First-principles data

| Compound | System | Theory | Remark | A<sub>iso</sub>(⁶⁹Ga) [MHz] | ⁶⁹Ga anisotropic hyperfine parameter b (A∥ = a + 2b) [MHz] |
|---|---|---|---|---|---|
| GaN | (Ca<sub>Ga</sub> + Cd<sub>Ga</sub>) complex, charge -1, spin 1/2, about Cs symmetry, nucleus: Ga with 4 N at 1.90 to 1.94 Å, 1.9 Å from the atom with the most spin, mean of 2 alike | DD-PBE0 on HSE06 geometries | the isotropic part lacks core polarization | -87.7 | -1.26 |